DFT results

Q: What does r2SCAN give for ordered FrBr0.2Cl0.2I0.6 (space group P1, no. 1) (P1 chemical order, 40% hetero-pairs)?
A: The density is 4.741 g/cm³, the mean distance to the nearest neighbour is 3.743 Å, the lattice constant a is 9.392 Å, the lattice constant b is 10.85 Å and the lattice constant c is 12.13 Å.